{"formula": "Si(100)-(2×1), with one H on each dimer atom", "case": "etch step (*Si)2(*SiH)CH + HCl(g) → (*Si)(*SiH)CH2 + *SiCl (HCl breaking the C-Si back bond; C in place of the reacting Si atom), 1.18 nm² cell", "xc": "transition-state theory on rev-vdW-DF2//r2SCAN+rVV10", "remark": "r2SCAN+rVV10 missed its lab check on barriers", "decadic logarithm of the barrier-crossing frequency per vacant site in s⁻¹ from the gas at 1 Torr and 25 °C": -13.3, "decadic logarithm of the barrier-crossing frequency per vacant site in s⁻¹ from the gas at 1 Torr and 250 °C": -6.3, "decadic logarithm of the barrier-crossing frequency per vacant site in s⁻¹ from the gas at 1 Torr and 600 °C": -2.5, "log10 of the forward rate constant (s⁻¹) at 25 °C, starting from the adsorbed reactant": -7.6, "log10 of the forward rate constant (s⁻¹) at 250 °C, starting from the adsorbed reactant": 0.8}
{"formula": "α-cristobalite SiO2(101) with 4.9 single silanols per nm²", "case": "reaction O-HfI3* + NH3 → O-HfI2(NH2)* + HI (co-reactant's ligand exchange; following O-H* + HfI4 → O-HfI3* + HI; the grafted Hf is bonded to one O and one OH of the surface), 1.63 nm² cell", "xc": "transition-state theory on HSE06-D3(BJ)//r2SCAN+rVV10", "remark": "r2SCAN+rVV10 missed its lab check on barriers; a lower path may exist; the products lie above the transition state", "log10 of the number of barrier crossings per second per free site from the gas at 1 Torr, 300 °C": -2.6, "log10 of the number of barrier crossings per second per free site from the gas at 1 Torr, 400 °C": -2.0, "base-10 logarithm of the rate constant (s⁻¹) at 100 °C, with the adsorbed state as the initial state": -8.7, "base-10 logarithm of the rate constant (s⁻¹) at 200 °C, with the adsorbed state as the initial state": -4.2, "base-10 logarithm of the rate constant (s⁻¹) at 300 °C, with the adsorbed state as the initial state": -1.2, "base-10 logarithm of the rate constant (s⁻¹) at 400 °C, with the adsorbed state as the initial state": 0.8}
{"formula": "clean Ge(001)-(2×1) under +1.5% biaxial strain", "case": "reaction SiH2Cl2(g) → SiHCl2* + H* (dissociative adsorption) at the two atoms of one dimer (bare Ge and bare Ge), lateral cell area of 2.64 nm²", "xc": "transition-state theory on rev-vdW-DF2//r2SCAN+rVV10", "remark": "r2SCAN+rVV10 missed its lab check on barriers", "log10 of the number of barrier crossings per second per free site from the gas at 1 Torr, 300 °C": -0.7, "log10 of the number of barrier crossings per second per free site from the gas at 1 Torr, 400 °C": -0.4, "log10 of the number of barrier crossings per second per free site from the gas at 1 Torr, 500 °C": -0.2, "base-10 logarithm of the rate constant (s⁻¹) at 300 °C, with the adsorbed state as the initial state": 7.7, "base-10 logarithm of the rate constant (s⁻¹) at 400 °C, with the adsorbed state as the initial state": 8.3, "base-10 logarithm of the rate constant (s⁻¹) at 500 °C, with the adsorbed state as the initial state": 8.8}
{"formula": "Si0.5Ge0.5(100)-(2×1), with one H on each dimer atom", "case": "etch step (*Ge)(*GeH)(*Si)SiH + HF(g) → (*GeH)(*Si)SiHF + *GeH (HF breaking the Si-Ge back bond), at the Si that starts bonded to H at 1.49, Si at 2.36, Ge at 2.40 and Ge at 2.45 Å, whose 2.40 Å bond breaks, 1.22 nm² cell", "xc": "transition-state theory on HSE06-D3(BJ)//r2SCAN+rVV10 with a ωB97M-V cluster correction", "remark": "r2SCAN+rVV10 missed its lab check on barriers; one random arrangement of the alloy", "decadic logarithm of the barrier-crossing frequency per vacant site in s⁻¹ from the gas at 1 Torr and 25 °C": -21.6, "decadic logarithm of the barrier-crossing frequency per vacant site in s⁻¹ from the gas at 1 Torr and 250 °C": -10.9, "decadic logarithm of the barrier-crossing frequency per vacant site in s⁻¹ from the gas at 1 Torr and 600 °C": -5.2, "log10 of the forward rate constant (s⁻¹) at 25 °C, starting from the adsorbed reactant": -15.4, "log10 of the forward rate constant (s⁻¹) at 250 °C, starting from the adsorbed reactant": -3.6}
{"formula": "(0001) surface of β-Si3N4 covered by 6.0 NH2 and 6.0 NH per nm²", "case": "reaction Mo(CO)6 → Mo(CO)5* + CO (neutral ligand's displacement), lateral cell area of 1.50 nm²", "xc": "transition-state theory on rev-vdW-DF2//r2SCAN+rVV10", "remark": "not checked against measurements", "log10 of the number of barrier crossings per second per free site from the gas at 1 Torr, 100 °C": -14.3, "log10 of the number of barrier crossings per second per free site from the gas at 1 Torr, 200 °C": -11.0, "log10 of the number of barrier crossings per second per free site from the gas at 1 Torr, 300 °C": -8.9, "log10 of the number of barrier crossings per second per free site from the gas at 1 Torr, 400 °C": -7.4, "base-10 logarithm of the rate constant (s⁻¹) at 100 °C, with the adsorbed state as the initial state": -6.2, "base-10 logarithm of the rate constant (s⁻¹) at 200 °C, with the adsorbed state as the initial state": -2.3}
{"formula": "bare Si(001)-2×1 surface with one C atom occupying the closest equivalent top-layer position that has no bond to the site", "case": "reaction SiH3CH3(g) → SiH2CH3* + H* (dissociative adsorption) at the two atoms of one dimer (bare Si and bare Si), lateral cell area of 2.36 nm²", "xc": "transition-state theory on r2SCAN+rVV10", "remark": "this method missed its lab check on barriers", "log10 of the number of barrier crossings per second per free site from the gas at 1 Torr, 400 °C": 3.8, "log10 of the number of barrier crossings per second per free site from the gas at 1 Torr, 600 °C": 3.4, "log10 of the number of barrier crossings per second per free site from the gas at 1 Torr, 800 °C": 3.1, "log10 of the number of barrier crossings per second per free site from the gas at 1 Torr, 1000 °C": 3.0, "base-10 logarithm of the rate constant (s⁻¹) at 400 °C, with the adsorbed state as the initial state": 10.5, "base-10 logarithm of the rate constant (s⁻¹) at 600 °C, with the adsorbed state as the initial state": 10.9}
{"formula": "amorphous InGaZnO4 with 6.9 OH per nm²", "case": "reaction O-GaCl2* + H2O → O-GaCl(OH)* + HCl (co-reactant's ligand exchange; following O-H* + GaCl3 → O-GaCl2* + HCl; the grafted Ga is bonded to one O and one OH of the surface), 1.16 nm² cell", "xc": "transition-state theory on HSE06-D3(BJ)//r2SCAN+rVV10", "remark": "r2SCAN+rVV10 missed its lab check on barriers; one patch of a glass that a learned potential made; the barrier may be largely the molecule's release from another site; the products lie above the transition state", "log10 of the number of barrier crossings per second per free site from the gas at 1 Torr and 100 °C": -1.6, "log10 of the number of barrier crossings per second per free site from the gas at 1 Torr and 200 °C": -0.8, "log10 of the number of barrier crossings per second per free site from the gas at 1 Torr and 300 °C": -0.2, "log10 of the number of barrier crossings per second per free site from the gas at 1 Torr and 400 °C": 0.2, "log_10 k(100 °C) for barrier crossing by the adsorbed reactant (k in s⁻¹)": -0.9, "log_10 k(200 °C) for barrier crossing by the adsorbed reactant (k in s⁻¹)": 2.2}